DFT results

HSE06 run on GaN, Ga_N defect, charge +1, spin 3/2, about C3v symmetry, nucleus: Ga with 3 N at 1.92 Å and 1 Ga at 2.33 Å, 2.33 Å from the atom with the most spin, mean of 3 alike (remark: the isotropic part lacks core polarization) finished: A_iso(⁶⁹Ga) = 116 MHz, ⁶⁹Ga anisotropic hyperfine parameter b (A∥ = a + 2b) = 25.0 MHz